[HSEsol] HgPb2S2I2 [C2/m, monoclinic], V_{Pb}^{0} center, 35-atom supercell: calculated widest gap near the Fermi level = 2.241 eV, calculated gap between filled and empty levels = 0.000 eV, net spin moment of the cell = 2 μB, largest spin moment on one atom = 0.418 μB
[r2SCAN] CrZnLa2O6 [R-3, rhombohedral], Ga_{Zn} center, substitution level 1/4: lattice constant a = 5.558 Å, lattice constant c = 13.31 Å, mean distance from the doped site to its 6 nearest neighbours = 1.980 Å, change in volume per atom = -0.165 %